Calculated properties

DFT-r2SCAN gives Ga₅As₃Te₃ (space group P31m) a G-modulus of 31 GPa and a Young's modulus E of 77 GPa.

DFT-PBEsol gives RaPdSi (space group P213) a G-modulus of 27 GPa and a Young's modulus E of 72 GPa.

DFT-r2SCAN gives SnGaNiCoGe (space group P3m1) a G-modulus of 47 GPa and a Young's modulus E of 127 GPa.

r2SCAN+rVV10 gives the Rh-Cu-Ga compound RhCuGa₂ (space group P2₁) a G-modulus of 60 GPa and a Young's modulus E of 159 GPa.

DFT-r2SCAN gives the Sr-Pd-Al compound Sr₂Pd₂Al (space group Fdd2) a G-modulus of 24 GPa and a Young's modulus E of 64 GPa.

DFT-PBEsol predicts that GeSiB₅ (space group C2) has a G-modulus of 133 GPa and a Young's modulus E of 311 GPa.

DFT-r2SCAN gives niobium manganese iron silicide (Nb₂Mn₂FeSi) (space group Cmcm) a G-modulus of 115 GPa and a Young's modulus E of 281 GPa.

r2SCAN+rVV10 gives K2TiSb2S6 (space group P-3) a G-modulus of 19 GPa and a Young's modulus E of 49 GPa.

DFT-r2SCAN gives CaIrO3 (space group Pnma) a G-modulus of 52 GPa and a Young's modulus E of 139 GPa.

DFT-r2SCAN gives Tl2ScGaSe4 (space group P2/m) a G-modulus of 18 GPa and a Young's modulus E of 47 GPa.

DFT-r2SCAN gives manganese cobalt aluminum arsenide (Mn₂Co₄AlAs) (space group I4₁/amd) a G-modulus of 111 GPa and a Young's modulus E of 283 GPa.

DFT-r2SCAN gives BiAsO₃ (space group P2₁/c) a G-modulus of 23 GPa and a Young's modulus E of 55 GPa.

r2SCAN+rVV10 gives Ba9Bi2S6 (space group P-31m) a G-modulus of 17 GPa and a Young's modulus E of 44 GPa.

r2SCAN+rVV10 predicts that In₂Ge₂S₅ (space group P3̄m1) has a G-modulus of 18 GPa and a Young's modulus E of 48 GPa.

r2SCAN+U predicts that CaFeMoSb₂P₆O₂₄ (space group R3) has a G-modulus of 51 GPa and a Young's modulus E of 123 GPa.

DFT-r2SCAN gives Sc6Ti3C7 (space group P-31m) a G-modulus of 97 GPa and a Young's modulus E of 237 GPa.